Computed values

formula  space group  system  observed  theory  computed band gap [eV]
Ga2Ni3Mn  P-3m1  +1.5% biaxial strain in the (0001) plane  -  HSE06 hybrid DFT  0.00
ScGaCO  R-3m  on the lattice of ScAlCO  -  mBJ  1.20
HgTe  Pnma  -  HgTe (F-43m): band gap = 0.0 eV (300 K)  HSE12s+SOC  0.73
sphalerite (ZnS)  -  -0.5% biaxial strain in the (111) plane  unstrained ZnS (zincblende, F-43m): band gap = 3.54 eV (300 K, direct)  DFT-LDA  2.39